{"compound": "Cd2HgZn2S5", "space_group": "Cm", "method": "r2SCAN meta-GGA", "volume per atom [Å^3/atom]": 23}
{"compound": "K2AgCuTe2", "space_group": "P-6m2, no. 187", "system": "radium atom occupying a potassium lattice site, 1 out of 8", "method": "r2SCAN meta-GGA", "remark": "doubtful", "substitutional energy [eV]": 0.1}
{"compound": "Nb2VW(110) slab", "space_group": "Fm-3m, no. 225", "system": "film 9.0 angstroms in thickness", "method": "HSE06 hybrid DFT", "E_vac − EF [eV]": 4.7}
{"compound": "LaGa6", "space_group": "P4/nbm, no. 125", "system": "indium atom occupying a gallium lattice site (5-fold site), 1 out of 24", "method": "r2SCAN meta-GGA", "substitutional energy [eV]": 0.4}
{"compound": "AuAg2", "space_group": "Immm", "system": "(100) surface, 5.7 Å film", "method": "WC", "calculated Eg [eV]": 0.0}
{"compound": "α-tungsten diphosphide", "method": "r2SCAN+rVV10", "density of electronic states g(E) within roughly 0.4 eV on either side of the Fermi level [states/eV per atom]": 0.295}
{"compound": "β-RbCrCl3(100) slab", "system": "film 12.0 angstroms in thickness", "method": "SOGGA", "remark": "not the ground state", "highest spin magnetic moment among all atomic sites [μ_B]": 3.630}
{"compound": "CrSbS3", "space_group": "Pnma", "system": "(001) surface, 6.3 Å film", "method": "HSE06 hybrid DFT", "net magnetization [μB per atom]": 0.6}
{"compound": "Ti2MnTe6", "system": "atomically thin sheet", "method": "r2SCAN+rVV10", "E_vac − EF [eV]": 5.0}
{"compound": "CaAu2", "space_group": "Imma", "system": "neutral Au interstitial, 24-atom cell", "method": "GGA-PBEsol", "density of electronic states g(E) within roughly 0.4 eV on either side of the Fermi level [states/eV per atom]": 0.325}
{"compound": "Ba5Sr2(11-20) slab", "space_group": "R-3m, no. 166", "system": "film 6.8 angstroms in thickness", "method": "HSE06 hybrid DFT", "remark": "doubtful: it includes the strain energy of another functional's geometry", "specific surface energy [J/m2]": 0.3}
{"compound": "magnesium indium selenide (MgIn2Se4)", "space_group": "I-42m, no. 121", "system": "(101) slab, film 20.7 angstroms in thickness", "method": "HSE06 hybrid DFT", "ionization potential (IP) [eV]": 6.5}
{"compound": "VMo", "space_group": "Fd-3m, no. 227", "method": "HSE06 hybrid DFT", "remark": "doubtful: it includes the strain energy of another functional's geometry", "E_f [eV/atom]": -0.1}
{"compound": "Sr4Ca3", "space_group": "I4/mmm", "system": "(101) surface, 9.1 Å film", "method": "r2SCAN meta-GGA", "density of electronic states g(E) within roughly 0.2 eV on either side of the Fermi level [states/eV per atom]": 1.402}
{"compound": "LaPt2Ga", "space_group": "Pnma, no. 62", "system": "aluminum atom occupying a platinum lattice site (5-fold site), 1 out of 16", "method": "r2SCAN meta-GGA", "cell parameter a [Å]": 7.218, "cell length b [Å]": 4.375, "c-axis length [Å]": 10.50, "⟨d⟩ from the doped site to its 5 NNs [Å]": 2.695, "relative change in mean atomic volume [%]": -0.349}
{"compound": "Ta10Nb(001) slab", "space_group": "C2/m, no. 12", "system": "film 21.3 angstroms in thickness", "method": "r2SCAN meta-GGA", "mean nearest-neighbor separation [Å]": 2.806, "extent of the slab's atomic coordinates along the surface normal [Å]": 20.36, "minimum nearest-neighbour distance [Å]": 2.698}
{"compound": "ZrTi4Co(110) slab", "space_group": "P4/mmm, no. 123", "system": "film 8.3 angstroms in thickness", "method": "DFT-LDA", "remark": "doubtful: it includes the strain energy of another functional's geometry", "specific surface energy [J/m2]": 2.1}
{"compound": "Pd3TeSe3", "space_group": "Cm, no. 8", "method": "r2SCAN meta-GGA", "E_f [eV/atom]": -0.3}
{"compound": "WMn4Ru", "space_group": "F-43m, no. 216", "method": "MS1", "remark": "doubtful: the average over energy may be far from the value at the Fermi level itself, and can even change the other way", "density of electronic states g(E) within roughly 0.4 eV on either side of the Fermi level [states/eV per atom]": 1.089}
{"compound": "Ba2BiNbO6", "space_group": "C2/c", "system": "Pb substituting for Ba (site 2 of 2), 1 in 8", "method": "PET-OMat-S+D3(BJ) (machine-learned potential)", "substitutional energy [eV]": 3.9}
{"compound": "Hf2ZrN2", "space_group": "R3m", "method": "GGA-PBEsol", "E_f [eV/atom]": -1.5}
{"compound": "Si3CSn2(010) slab", "space_group": "Cm, no. 8", "system": "film 7.7 angstroms in thickness", "method": "r2SCAN meta-GGA", "mean nearest-neighbor separation [Å]": 2.106, "extent of the slab's atomic coordinates along the surface normal [Å]": 6.368, "minimum nearest-neighbour distance [Å]": 1.762}
{"compound": "kermesite (Sb2OS2)", "space_group": "P-1", "system": "sheet, 1 layer", "method": "rev-vdW-DF2", "harmonic mean of the directional hole effective masses [m_0]": 2.838}
{"compound": "BaMnPtO6", "space_group": "P312", "method": "HSE06 hybrid DFT", "calculated widest DOS gap near the Fermi level EF [eV]": 1.031, "calculated ε(lowest unoccupied) − ε(highest occupied) [eV]": 1.031, "highest spin magnetic moment among all atomic sites [μ_B]": 2.668}